DFT results

According to DFT (r2SCAN), Sr4Al4Si4H3 (space group P3m1) has a density of 3.13 g/cm³, an energy above competing phases of 14 meV/atom, a cohesive energy of 3.65 eV/atom and a states at Fermi level of 0.03 per eV per atom.
At the DFT (r2SCAN) level, Zr$_2$NaN$_3$ (space group P$\bar{3}$m1, trigonal) shows a density of 5.30 g/cm³, an energy above competing phases of -117 meV/atom and a cohesive energy of 6.07 eV/atom.
According to r²SCAN+U, Ca2CoTaO6 (space group R-3) has a density of 6.24 g/cm³ and an energy above competing phases of 32 meV/atom.
According to DFT (r2SCAN), Si$_{10}$O$_{19}$ (space group P1, triclinic) has a density of 2.30 g/cm³, an energy above competing phases of 42 meV/atom and a cohesive energy of 6.40 eV/atom.